Calculated properties

| crystal | symmetry | functional | result |
|---|---|---|---|
| Bi2O3 | P-42_1c, #114 | r²SCAN for the defects, against the other code's G0W0 band edges | n-type doping limit below the G0W0 CBM -0.05 eV |
| (110) CuCdInSe3 surface | I-42d, #122 | r²SCAN+rVV10 | surface energy γ 0.52 J/m2 |
| Fe2Co3Ge | Immm, #71 | DFT-r2SCAN | incompressibility 202 GPa |
| Hf6CO | P-31c, #163 | r²SCAN+rVV10 | average volume per atom 17.5 Å^3/atom |